Relaxed structures from a DFT study of randomly placed W atoms on Ru sites in Ru (P63/mmc); 6.2 per 100 lattice sites

They can include metastable forms, forms that only their symmetry keeps from distorting, and reference structures, such as a clean host or a free molecule. Many lattices were held, and may come from another functional. Learned potentials proposed many of the starting structures, and made any amorphous part.

A periodic cell (180 Ru and 12 W atoms), relaxed in PBEsol with the lattice free:
192
Lattice="5.3904 -9.3378 -8.5137 10.7784 -0.0003 8.5125 -5.3897 -9.3372 8.5134" pbc="T T T"
Ru 5.389 -10.878 -5.319
Ru 4.042 -8.559 -5.348
Ru 6.733 -8.556 -5.338
Ru 5.392 -12.451 -3.191
Ru 2.691 -12.45 -3.195
Ru 4.029 -10.109 -3.212
Ru 6.754 -10.104 -3.216
Ru 9.432 -10.128 -3.194
Ru 2.696 -7.777 -3.207
Ru 5.39 -7.787 -3.208
Ru 8.084 -7.772 -3.211
Ru 4.03 -5.458 -3.206
W 2.693 -15.568 -1.058
Ru 1.347 -13.221 -1.056
Ru 4.028 -13.222 -1.084
Ru 6.755 -13.242 -1.059
Ru 2.689 -10.919 -1.053
W 5.396 -10.877 -1.109
Ru 8.094 -10.921 -1.072
Ru 10.802 -10.892 -1.062
W 1.373 -8.587 -1.066
Ru 4.04 -8.556 -1.066
Ru 6.75 -8.558 -1.067
Ru 12.139 -8.572 -1.063
W 9.439 -8.543 -1.119
Ru 2.68 -6.221 -1.066
W 5.382 -6.218 -1.077
Ru 8.105 -6.207 -1.076
Ru 1.35 -3.879 -1.073
Ru 4.037 -3.879 -1.064
Ru 5.387 -3.114 1.042
Ru 0.006 -17.117 1.056
Ru 2.689 -17.13 1.064
Ru 1.336 -14.784 1.059
Ru 4.046 -14.803 1.075
Ru 6.736 -14.803 1.067
Ru -0.009 -12.454 1.08
W 5.395 -12.47 1.124
Ru 8.1 -12.465 1.07
Ru 10.784 -12.471 1.059
Ru 2.692 -12.443 1.059
Ru 1.35 -10.132 1.074
Ru 4.02 -10.118 1.075
Ru 6.736 -10.092 1.079
W 9.434 -10.136 1.12
Ru 12.136 -10.101 1.06
Ru 14.826 -10.119 1.052
Ru 0.001 -7.784 1.073
Ru 2.696 -7.77 1.077
Ru 5.394 -7.792 1.072
Ru 8.073 -7.778 1.068
Ru 10.795 -7.778 1.069
Ru 13.468 -7.779 1.059
Ru 1.351 -5.446 1.075
Ru 4.035 -5.445 1.084
Ru 6.728 -5.446 1.072
Ru 9.433 -5.447 1.066
Ru 0.008 -3.11 1.059
Ru 2.69 -3.105 1.064
Ru 1.347 -0.775 1.056
Ru 4.047 -17.892 3.201
Ru -0.001 -15.561 3.205
Ru 2.697 -15.569 3.164
Ru 5.388 -15.56 3.194
Ru 8.082 -15.57 3.195
Ru -1.36 -13.228 3.175
Ru 1.351 -13.221 3.191
Ru 4.027 -13.235 3.213
Ru 6.756 -13.239 3.214
Ru 9.428 -13.234 3.197
Ru 12.119 -13.239 3.184
Ru -0.008 -10.887 3.197
Ru 2.695 -10.896 3.211
Ru 5.386 -10.884 3.199
Ru 8.071 -10.913 3.221
Ru 10.789 -10.901 3.202
Ru 13.478 -10.881 3.175
Ru -1.349 -8.562 3.195
Ru 1.351 -8.565 3.187
Ru 4.042 -8.568 3.22
Ru 6.74 -8.559 3.219
Ru 9.425 -8.555 3.178
Ru 12.127 -8.562 3.202
Ru 0.016 -6.235 3.186
Ru 2.693 -6.224 3.216
Ru 5.376 -6.234 3.182
Ru 8.098 -6.24 3.2
Ru 10.783 -6.216 3.205
Ru 13.472 -6.231 3.161
W -1.353 -3.878 3.177
Ru 1.358 -3.896 3.191
Ru 4.039 -3.891 3.201
W 6.736 -3.889 3.203
Ru 9.444 -3.893 3.189
Ru 2.689 -1.561 3.178
Ru 5.4 -1.541 3.186
Ru 5.407 -17.11 5.298
Ru 8.08 -17.12 5.324
Ru 1.358 -14.789 5.308
Ru 4.049 -14.79 5.328
Ru 6.741 -14.788 5.329
Ru 9.428 -14.792 5.32
Ru 12.123 -14.781 5.311
W -0.008 -12.453 5.321
Ru 5.396 -12.457 5.312
Ru 8.091 -12.453 5.337
Ru 10.772 -12.46 5.331
Ru -2.706 -12.431 5.311
Ru 2.708 -12.435 5.322
Ru -1.358 -10.104 5.318
Ru 1.355 -10.105 5.318
Ru 4.034 -10.114 5.341
Ru 6.743 -10.103 5.333
Ru 9.43 -10.116 5.314
Ru 12.126 -10.122 5.314
Ru -2.702 -7.791 5.312
Ru 0.001 -7.777 5.324
Ru 2.691 -7.776 5.315
Ru 5.393 -7.782 5.319
Ru 8.078 -7.781 5.332
Ru 10.778 -7.788 5.316
Ru -1.346 -5.452 5.305
Ru 1.341 -5.454 5.31
Ru 6.732 -5.459 5.326
Ru 4.047 -5.44 5.324
Ru 9.416 -5.438 5.304
Ru 12.131 -5.435 5.308
Ru 2.698 -3.114 5.31
Ru 5.383 -3.113 5.311
Ru 8.097 -3.108 5.333
Ru 10.771 -3.125 5.325
Ru 6.734 -0.767 5.314
Ru 9.439 -17.891 7.446
Ru 8.079 -15.563 7.448
Ru 4.049 -13.232 7.447
Ru 6.742 -13.221 7.449
Ru -2.697 -10.88 7.445
Ru 0.003 -10.885 7.444
Ru 2.689 -10.888 7.437
Ru 5.392 -10.896 7.439
Ru 10.756 -10.9 7.449
Ru -4.061 -8.568 7.445
Ru 1.351 -8.558 7.447
Ru 4.043 -8.553 7.445
Ru 9.409 -8.574 7.444
Ru 2.703 -6.23 7.449
W 10.769 -6.184 7.434
Ru 6.736 -3.9 7.428
Ru 10.776 -1.555 7.438
Ru 8.076 -1.539 7.446
Ru 10.767 -15.57 7.452
Ru 5.399 -15.541 7.457
Ru 1.352 -13.21 7.469
Ru 9.426 -13.24 7.451
Ru 8.084 -10.897 7.455
Ru -1.336 -8.565 7.452
Ru 6.732 -8.557 7.458
Ru 0.017 -6.228 7.452
Ru 5.376 -6.226 7.455
Ru 8.066 -6.233 7.453
Ru 4.039 -3.896 7.459
Ru 9.426 -3.879 7.462
Ru 6.74 -14.78 9.578
Ru 9.434 -14.796 9.568
Ru 5.387 -12.463 9.573
Ru 2.706 -12.45 9.572
Ru 8.09 -12.444 9.565
Ru -1.353 -10.117 9.588
Ru 1.341 -10.113 9.579
W 4.045 -10.11 9.58
Ru 6.749 -10.112 9.577
Ru 9.428 -10.112 9.571
Ru 0.001 -7.779 9.578
Ru 2.691 -7.783 9.579
Ru 5.403 -7.78 9.583
Ru 8.084 -7.78 9.579
Ru 6.745 -5.451 9.582
Ru 4.041 -5.445 9.579
Ru 9.427 -5.447 9.584
Ru 8.07 -3.109 9.57
Ru 6.741 -13.216 11.695
Ru 2.688 -10.876 11.718
Ru 5.395 -10.897 11.71
Ru 8.088 -10.894 11.704
Ru 1.353 -8.568 11.7
Ru 4.048 -8.551 11.713
Ru 6.73 -8.565 11.7
Ru 5.385 -6.231 11.7
Ru 8.068 -6.241 11.721
Ru 4.039 -10.114 13.826
Ru 6.736 -10.109 13.833
Ru 5.4 -7.777 13.835

A periodic cell (180 Ru and 12 W atoms), relaxed in PBEsol with the lattice free:
192
Lattice="-8.0812 9.3314 -4.2574 -2.6921 4.6634 12.7639 10.7893 9.3431 -0.0015" pbc="T T T"
Ru -6.732 8.562 -3.215
Ru -5.384 10.891 -3.201
Ru -2.697 10.895 -3.194
Ru -4.029 13.223 -3.198
Ru -1.346 13.22 -3.197
Ru 0.006 15.563 -3.197
Ru 2.683 15.569 -3.22
Ru 1.345 17.894 -3.191
W -4.018 5.432 -1.104
Ru -1.323 5.433 -1.067
Ru 1.36 5.445 -1.063
Ru -5.365 7.8 -1.089
Ru -2.69 7.797 -1.079
Ru -0.009 7.772 -1.069
Ru 2.703 7.769 -1.064
Ru -6.719 10.132 -1.073
Ru -4.052 10.118 -1.076
Ru -1.34 10.12 -1.073
W 1.313 10.096 -1.063
W 4.093 10.107 -1.068
Ru -5.375 12.445 -1.086
Ru 8.128 12.45 -1.056
Ru -2.692 12.453 -1.061
Ru 0.008 12.455 -1.074
Ru 2.692 12.469 -1.054
Ru 5.399 12.456 -1.064
Ru -1.345 14.79 -1.082
Ru 1.334 14.781 -1.074
Ru 4.057 14.769 -1.066
Ru -0.001 17.108 -1.071
W 2.711 17.126 -1.065
Ru 6.758 10.102 -1.05
Ru -2.692 10.892 1.046
Ru -6.725 13.228 1.049
Ru -1.341 13.231 1.046
Ru 0.005 1.565 1.076
Ru -1.341 3.888 1.078
Ru 1.351 3.891 1.062
Ru -2.675 6.248 1.061
Ru 0.011 6.218 1.067
Ru 2.701 6.229 1.054
Ru 5.389 6.22 1.064
Ru 1.351 8.539 1.067
Ru 4.047 8.543 1.072
Ru -6.742 8.579 1.068
Ru -4.023 8.561 1.061
Ru -1.336 8.557 1.054
Ru 6.742 8.553 1.067
Ru -8.082 10.884 1.052
Ru -5.391 10.897 1.061
Ru -0.003 10.901 1.085
Ru 2.706 10.89 1.067
Ru 5.404 10.892 1.091
Ru 8.103 10.891 1.057
Ru -4.039 13.235 1.05
Ru 1.348 13.231 1.053
Ru 4.057 13.21 1.064
Ru 6.734 13.215 1.076
Ru -2.688 15.546 1.059
Ru -0.006 15.562 1.05
Ru 2.662 15.561 1.065
W 5.37 15.593 1.059
Ru -1.336 17.885 1.063
Ru 1.347 17.896 1.074
Ru 0.002 3.114 3.197
W -4.019 5.425 3.227
Ru -1.316 5.444 3.194
Ru 1.36 5.457 3.183
Ru 4.041 5.452 3.182
Ru -5.373 7.787 3.202
Ru -2.687 7.793 3.197
Ru -0.001 7.771 3.196
Ru 2.709 7.778 3.211
Ru 5.396 7.777 3.2
Ru -6.728 10.116 3.202
Ru -4.05 10.11 3.185
Ru -1.335 10.097 3.188
Ru 1.359 10.1 3.178
Ru 4.051 10.105 3.187
Ru 6.757 10.107 3.203
Ru 9.438 10.129 3.182
Ru -5.38 12.436 3.185
W -2.685 12.45 3.187
Ru 2.695 12.447 3.197
Ru 5.39 12.443 3.206
Ru 8.113 12.434 3.192
W -8.075 12.451 3.181
Ru 0.021 12.456 3.189
Ru -4.03 14.795 3.187
Ru -1.338 14.796 3.189
Ru 1.343 14.783 3.202
Ru 4.052 14.777 3.189
Ru -2.687 17.115 3.186
Ru 0.01 17.11 3.192
Ru 2.705 17.123 3.173
Ru 1.345 19.45 3.19
Ru -1.352 3.886 5.31
Ru -2.677 6.24 5.331
Ru 0.016 6.22 5.326
Ru 2.702 6.219 5.322
Ru -1.337 8.544 5.324
Ru 1.347 8.537 5.319
Ru -4.024 8.561 5.316
Ru 4.049 8.558 5.323
Ru -8.074 10.881 5.32
Ru -5.388 10.893 5.314
Ru -2.703 10.887 5.325
W 0.006 10.893 5.317
Ru 2.72 10.872 5.317
Ru 5.4 10.872 5.33
Ru 8.093 10.893 5.318
Ru -9.435 13.222 5.323
Ru -6.726 13.226 5.319
Ru -4.04 13.226 5.322
Ru -1.351 13.239 5.326
Ru 1.356 13.246 5.322
W 4.053 13.217 5.312
Ru 6.76 13.217 5.335
Ru -5.389 15.56 5.316
Ru -2.69 15.564 5.311
Ru 0.004 15.554 5.31
Ru 2.681 15.578 5.304
Ru 5.407 15.567 5.33
Ru -4.036 17.884 5.313
Ru -1.346 17.894 5.304
Ru 1.36 17.904 5.326
Ru 4.045 17.903 5.303
Ru 0.007 20.224 5.311
Ru 1.358 5.461 7.445
Ru -5.367 7.792 7.434
Ru 2.702 7.79 7.446
Ru -4.033 10.107 7.444
Ru 1.364 10.103 7.449
Ru 4.047 10.11 7.443
Ru -8.071 12.447 7.416
Ru -5.384 12.445 7.448
Ru -2.696 12.443 7.423
Ru 2.702 12.432 7.45
Ru 0.008 12.454 7.445
Ru -6.728 14.785 7.445
Ru -4.035 14.783 7.439
Ru 4.05 14.773 7.441
Ru 6.759 14.778 7.42
Ru -5.381 17.11 7.447
Ru -2.686 17.12 7.427
Ru 0.001 17.115 7.414
Ru 2.706 17.119 7.415
Ru -1.34 19.444 7.434
Ru 1.361 19.455 7.423
Ru -1.336 5.456 7.451
Ru -2.695 7.79 7.459
Ru 0.004 7.78 7.452
Ru -6.729 10.113 7.462
Ru -1.34 10.109 7.458
Ru 6.752 10.116 7.453
Ru 5.399 12.446 7.466
Ru 8.094 12.441 7.465
Ru -1.349 14.777 7.451
Ru 1.356 14.777 7.452
Ru 0.015 21.779 7.457
Ru 4.057 17.9 9.539
Ru -2.676 6.233 9.577
Ru 0.016 6.217 9.572
Ru -1.341 8.548 9.584
Ru -4.021 8.555 9.579
Ru 1.354 8.552 9.579
Ru -8.08 10.902 9.564
Ru -5.367 10.901 9.551
Ru -2.682 10.897 9.573
Ru 0.012 10.889 9.56
Ru 2.705 10.878 9.594
Ru 5.395 10.888 9.585
Ru -6.729 13.228 9.558
Ru -4.024 13.227 9.561
Ru -1.359 13.203 9.568
Ru 1.364 13.212 9.578
Ru 4.048 13.208 9.56
Ru 6.749 13.213 9.585
Ru 0.003 15.544 9.551
Ru -2.696 15.565 9.554
Ru 2.691 15.555 9.555
W 5.413 15.558 9.572
Ru -1.35 17.896 9.561
W 1.356 17.881 9.573
Ru -1.337 5.455 11.699
Ru -2.688 7.776 11.71
Ru 0.014 7.774 11.7
Ru 1.352 10.102 11.7
Ru 4.059 10.103 11.699
Ru 2.717 12.432 11.704
Ru 5.402 12.442 11.693
Ru 6.775 14.779 11.696

A periodic cell (180 Ru and 12 W atoms), relaxed in PBEsol with the lattice free:
192
Lattice="1.3489 -2.3354 12.7563 -12.1411 -7.0109 -0.0007 6.7336 -11.6653 -4.2487" pbc="T T T"
Ru -5.407 -17.138 -3.186
Ru -2.714 -17.117 -3.198
Ru -4.056 -14.782 -3.176
Ru -1.361 -14.788 -3.206
Ru 1.321 -14.794 -3.211
Ru -0.025 -12.436 -3.176
W 2.691 -12.447 -3.191
Ru 5.395 -12.437 -3.189
Ru 4.055 -10.104 -3.18
Ru -4.052 -17.889 -1.072
Ru -5.41 -15.568 -1.075
Ru -2.704 -15.561 -1.08
Ru -0.023 -15.555 -1.065
Ru -6.736 -13.231 -1.054
Ru -4.062 -13.213 -1.077
Ru -1.363 -13.225 -1.075
Ru 1.336 -13.202 -1.066
Ru 4.043 -13.203 -1.053
Ru -8.099 -10.885 -1.082
Ru -5.402 -10.9 -1.059
Ru -2.702 -10.887 -1.054
Ru -0.015 -10.883 -1.082
Ru 2.689 -10.877 -1.057
Ru 5.39 -10.888 -1.059
Ru -6.748 -8.553 -1.06
Ru -4.053 -8.558 -1.075
Ru 1.34 -8.559 -1.064
Ru -1.352 -8.546 -1.073
Ru 4.042 -8.544 -1.062
Ru -2.704 -6.222 -1.082
Ru 0.005 -6.222 -1.069
Ru 2.681 -6.224 -1.063
Ru 1.353 -3.894 -1.063
Ru -2.715 -17.134 1.045
Ru -2.701 -12.435 1.047
Ru -1.357 -10.102 1.047
Ru -2.712 -7.775 1.044
Ru -4.054 -5.46 1.046
Ru 1.336 -5.428 1.046
Ru -2.709 -3.123 1.031
Ru 0.015 -3.097 1.035
Ru -5.402 -17.141 1.069
Ru -6.774 -14.8 1.055
W -4.055 -14.785 1.059
Ru -1.35 -14.801 1.07
Ru 1.33 -14.797 1.095
W -8.104 -12.455 1.067
Ru 5.387 -12.455 1.066
Ru -5.41 -12.43 1.065
W -0.023 -12.439 1.085
Ru 2.697 -12.437 1.05
Ru -9.459 -10.116 1.054
Ru -6.741 -10.107 1.058
Ru -4.061 -10.109 1.055
Ru 1.342 -10.123 1.061
Ru 4.037 -10.107 1.056
Ru -10.789 -7.779 1.059
Ru -8.099 -7.787 1.064
Ru -5.403 -7.774 1.06
Ru -0.007 -7.785 1.067
Ru 2.689 -7.787 1.062
Ru -6.758 -5.453 1.062
Ru -1.359 -5.467 1.051
W -1.296 -3.873 3.126
Ru -4.059 -17.913 3.181
W -1.361 -17.9 3.194
Ru -5.398 -15.57 3.182
Ru -2.704 -15.554 3.209
Ru -0.014 -15.56 3.2
Ru 2.689 -15.566 3.188
Ru -6.741 -13.237 3.211
Ru -4.065 -13.225 3.194
Ru -1.35 -13.242 3.209
Ru 1.361 -13.221 3.209
Ru 4.039 -13.222 3.208
Ru 6.739 -13.215 3.203
Ru -8.085 -10.874 3.184
Ru -5.421 -10.899 3.182
W -2.699 -10.894 3.187
Ru -0.004 -10.888 3.203
Ru 2.698 -10.89 3.186
Ru 5.373 -10.894 3.181
Ru -9.448 -8.561 3.183
Ru -6.744 -8.563 3.181
Ru 1.359 -8.57 3.183
Ru 4.04 -8.553 3.183
Ru -4.052 -8.545 3.186
Ru -1.358 -8.545 3.179
Ru -8.098 -6.233 3.196
Ru -5.41 -6.235 3.182
Ru -2.703 -6.229 3.184
Ru 0.012 -6.223 3.185
Ru 2.683 -6.229 3.192
W -4.083 -3.902 3.183
Ru 1.365 -3.897 3.186
Ru 0.014 -1.528 3.191
Ru -4.058 -19.469 5.318
W -5.407 -17.139 5.325
Ru -2.704 -17.111 5.346
Ru -0.001 -17.119 5.324
Ru -6.765 -14.797 5.324
Ru -4.051 -14.777 5.319
Ru -1.354 -14.792 5.339
Ru 1.332 -14.786 5.326
Ru 4.019 -14.788 5.335
Ru -2.705 -12.461 5.343
Ru 2.697 -12.452 5.312
Ru 5.394 -12.464 5.313
Ru -8.109 -12.445 5.292
Ru -5.398 -12.442 5.328
Ru -0.006 -12.447 5.306
Ru -9.453 -10.127 5.321
Ru -6.742 -10.12 5.328
Ru -4.066 -10.119 5.324
Ru -1.356 -10.14 5.343
Ru 1.344 -10.136 5.331
Ru 4.03 -10.108 5.316
Ru -10.797 -7.778 5.308
Ru -8.092 -7.808 5.305
Ru -5.407 -7.793 5.321
Ru -2.71 -7.791 5.312
W 0.008 -7.825 5.319
Ru 2.715 -7.78 5.326
Ru -6.751 -5.451 5.309
Ru -4.064 -5.457 5.322
Ru 1.356 -5.431 5.326
Ru -2.713 -3.116 5.339
Ru 0.023 -3.112 5.324
W -1.39 -5.432 5.362
Ru -1.353 -17.896 7.433
Ru -0.005 -15.559 7.449
Ru 2.684 -15.56 7.432
W -6.748 -13.233 7.442
Ru 1.347 -13.224 7.443
Ru 4.045 -13.222 7.447
Ru 6.737 -13.223 7.444
Ru -8.093 -10.884 7.438
Ru -2.7 -10.894 7.437
Ru 2.693 -10.901 7.443
Ru -9.458 -8.569 7.442
Ru -6.734 -8.574 7.447
Ru 4.035 -8.566 7.446
Ru -5.394 -6.236 7.448
Ru 2.685 -6.233 7.44
Ru 1.355 -3.904 7.449
Ru -4.046 -17.917 7.459
Ru -5.381 -15.566 7.459
Ru -2.707 -15.559 7.453
Ru -4.047 -13.239 7.458
Ru -1.339 -13.227 7.453
Ru -5.401 -10.892 7.451
Ru -0.005 -10.898 7.452
Ru 5.381 -10.894 7.452
Ru -4.042 -8.553 7.455
Ru -1.361 -8.567 7.461
Ru 1.359 -8.565 7.458
Ru -2.701 -6.242 7.471
Ru 0.001 -6.227 7.461
Ru -1.351 -3.876 7.458
Ru -5.411 -17.118 9.548
Ru -6.755 -14.8 9.599
Ru -4.055 -14.782 9.559
Ru -1.359 -14.784 9.554
Ru -5.389 -12.453 9.572
Ru -2.705 -12.45 9.571
Ru -8.114 -12.447 9.561
Ru -0.011 -12.446 9.557
Ru 2.68 -12.445 9.558
Ru -9.44 -10.126 9.567
Ru -6.747 -10.126 9.569
Ru -4.052 -10.121 9.57
Ru -1.36 -10.13 9.573
Ru 1.341 -10.118 9.577
Ru 4.035 -10.113 9.574
Ru -8.097 -7.799 9.573
Ru -5.404 -7.79 9.57
Ru -2.703 -7.788 9.588
Ru -0.007 -7.791 9.569
Ru 2.694 -7.769 9.568
Ru -4.052 -5.452 9.565
Ru -1.36 -5.456 9.56
Ru 1.352 -5.451 9.579
Ru 0.013 -3.11 9.566
Ru -8.087 -10.896 11.698
Ru -9.448 -8.562 11.699
Ru -6.742 -8.571 11.699
Ru -4.059 -8.561 11.691
Ru -5.396 -6.242 11.691
Ru -2.7 -6.236 11.697
Ru 0.001 -6.234 11.689
Ru -1.336 -3.889 11.663
Ru 1.35 -3.878 11.681
